With r²SCAN with semicore states, we obtain for an In atom (bonded to 5 O at 2.02 to 2.29 Å) in amorphous InGaZnO4 (defect-free, quenched sample 2) (remark: such values missed their lab check, which had only other elements; a learned potential made the glass) a quadrupole coupling C_Q of ¹¹⁵In of 186 MHz. Calculations on an In atom (bonded to 6 O; to 5 O without the defect; 2.90 Å from the defect) at interstitial H (charge -1; as a hydroxyl; nearest metals In at 2.7 Å, In at 2.9 Å, In at 2.9 Å, In at 3.0 Å and In at 3.2 Å) in In₂O₃ in the amorphous phase with HSE06 on r²SCAN geometries (remark: such values missed their lab check, which had only other elements; a learned potential made the glass; the structure isn't a minimum in HSE06; it may ionize in a larger cell; metals trap two of the electrons, and in HSE06 such forms are almost never as stable as charge +1; includes a lasting rearrangement of the glass) yield a quadrupole coupling C_Q of ¹¹⁵In of -176 MHz.